Computed values

ReSSe (P$\bar{6}$m2) was studied in PBE+D3(BJ) (remark: without LO-TO splitting), where its top optical phonon equals 342 cm-1.
ordered Sn$_{0.5}$Ge$_{0.5}$O$_2$ (Cmmm) was studied in PBE (remark: without LO-TO splitting), where its top optical phonon equals 744 cm-1.
Within SevenNet-0+D3(BJ) (machine-learned potential), ordered Rb$_{0.5}$Na$_{0.5}$F (R$\bar{3}$m) (remark: without LO-TO splitting) is found to have a top optical phonon of 280 cm-1.
A two-dimensional structure of vanadium(IV) telluride (on the lattice of MoTe2) was studied in PBEsol (remark: without LO-TO splitting), where its top optical phonon equals 305 cm-1.